Simulation summary

RuNi (space group P4/mmm) was studied in PBE (remark: without LO-TO splitting), where its highest phonon wavenumber at q = 0 (without LO–TO splitting) equals 234 cm⁻¹.
Within r2SCAN+D3(BJ), an isolated sheet of WSeTe (-2% equibiaxial in-plane strain) (remark: without LO-TO splitting) is found to have a highest phonon wavenumber at q = 0 (without LO–TO splitting) of 289 cm⁻¹.
Within SevenNet-0+D3(BJ) (machine-learned potential), ordered InP0.5As0.5 (space group R3m) (remark: without LO-TO splitting) is found to have a highest phonon wavenumber at q = 0 (without LO–TO splitting) of 302 cm⁻¹.
RuCuAl2 (space group P4/mmm) was studied in PBEsol (remark: without LO-TO splitting), where its highest phonon wavenumber at q = 0 (without LO–TO splitting) equals 411 cm⁻¹.
HfSn3Se8 (space group Pm-3m) was studied in PET-OMAD-S (machine-learned potential) (remark: without LO-TO splitting), where its highest phonon wavenumber at q = 0 (without LO–TO splitting) equals 158 cm⁻¹.
ordered CdS0.125Se0.125Te0.75 (space group Pmm2) was studied in Stillinger-Weber (force field) (remark: without LO-TO splitting), where its highest phonon wavenumber at q = 0 (without LO–TO splitting) equals 345 cm⁻¹.
NbV (space group Cmmm) (shear strain of +0.75% between the [100] and [001] directions) was studied in PBEsol (remark: without LO-TO splitting), where its highest phonon wavenumber at q = 0 (without LO–TO splitting) equals 228 cm⁻¹.
ordered ZnS0.5Se0.5 (space group P-4m2) was studied in PBE (remark: without LO-TO splitting), where its highest phonon wavenumber at q = 0 (without LO–TO splitting) equals 270 cm⁻¹.
Within GFN1-xTB (tight binding), Al6P3As2Sb (space group P3m1) (remark: without LO-TO splitting) is found to have a highest phonon wavenumber at q = 0 (without LO–TO splitting) of 462 cm⁻¹.
Ag2GeO2 (space group C2/c) was studied in MACE-MPA-0 (machine-learned potential) (remark: without LO-TO splitting), where its highest phonon wavenumber at q = 0 (without LO–TO splitting) equals 456 cm⁻¹.
CsNa2CuSe2 (space group P4mm) was studied in PBEsol (remark: without LO-TO splitting), where its highest phonon wavenumber at q = 0 (without LO–TO splitting) equals 266 cm⁻¹.
L10 CoNi (space group P4/mmm) (at 10 GPa) was studied in SevenNet-0 (machine-learned potential) (remark: without LO-TO splitting), where its highest phonon wavenumber at q = 0 (without LO–TO splitting) equals 311 cm⁻¹.